Simulation summary

At the GGA-PBEsol level, rhombohedral HoNaO₂ [R3̄m, No. 166] shows a thermal pressure coefficient at 300 K (PBEsol) of 3.90 MPa/K.
According to GGA-PBEsol, cubic Ga₆Pt₇Sc₄ [Im3̄m, No. 229] has a thermal pressure coefficient at 300 K (PBEsol) of 4.90 MPa/K.
At the GGA-PBEsol level, Li2Ag4O3 [C2/m] shows a thermal pressure coefficient at 300 K (PBEsol) of 3.80 MPa/K.
According to GGA-PBEsol, monoclinic Cu₂B₂SeS₃ [C2, No. 5] has a thermal pressure coefficient at 300 K (PBEsol) of 2.76 MPa/K.